Calculated properties

r2SCAN+rVV10 with independent particles and HSE06's gap run on MgV2Se3 (space group P6_3/mcm), gap: HSE06, wavelength: 589, thickness: 500 finished: spread of the onset of absorption between polarisations = 0.05 eV, absorption coefficient at 589 nm = 0.00 per μm, limiting solar efficiency of a film 500 nm thick = 3.6 %, electronic permittivity by independent particles = 6.87, Abbe number = 12.8
r2SCAN with independent particles and HSE06's gap run on ZnHfWO6 (space group Pbcn), gap: HSE06, wavelength: 480, thickness: 500 finished: spread of the onset of absorption between polarisations = 0.04 eV, absorption coefficient at 480 nm = 0.00 per μm, limiting solar efficiency of a film 500 nm thick = 0.0 %, electronic permittivity by independent particles = 4.59, Abbe number = 30.6
r2SCAN with independent particles and G0W0's gap run on Ba2GeTe2Se2 (space group P2_1/m), gap: G0W0, wavelength: 480, thickness: 500 finished: spread of the onset of absorption between polarisations = 0.51 eV, absorption coefficient at 480 nm = 1.36 per μm, limiting solar efficiency of a film 500 nm thick = 14.5 %, electronic permittivity by independent particles = 6.01
r2SCAN+rVV10 with independent particles and HSE06's gap run on TiMoO4F2 (space group P2_1/m), gap: HSE06, wavelength: 589, thickness: 500 finished: spread of the onset of absorption between polarisations = 0.48 eV, absorption coefficient at 589 nm = 0.00 per μm, limiting solar efficiency of a film 500 nm thick = 0.0 %, electronic permittivity by independent particles = 4.59, Abbe number = 20.7
r2SCAN with independent particles and HSE06's gap run on corundum-type Mg4Nb2O9, gap: HSE06, wavelength: 589, thickness: 500 finished: spread of the onset of absorption between polarisations = 0.37 eV, absorption coefficient at 589 nm = 0.00 per μm, limiting solar efficiency of a film 500 nm thick = 0.0 %, electronic permittivity by independent particles = 3.85, Abbe number = 35.9
r2SCAN with independent particles and HSE06's gap run on Nb9O21(AsO4) (space group I-4), gap: HSE06, wavelength: 589, thickness: 500 finished: spread of the onset of absorption between polarisations = 0.01 eV, absorption coefficient at 589 nm = 0.00 per μm, limiting solar efficiency of a film 500 nm thick = 0.0 %, electronic permittivity by independent particles = 4.72, Abbe number = 21.0
r2SCAN+rVV10 with independent particles and HSE06's gap run on Mg2HfSe4 (space group Cmmm), gap: HSE06, wavelength: 589, thickness: 500 finished: spread of the onset of absorption between polarisations = 1.27 eV, absorption coefficient at 589 nm = 4.89 per μm, limiting solar efficiency of a film 500 nm thick = 25.4 %, electronic permittivity by independent particles = 7.08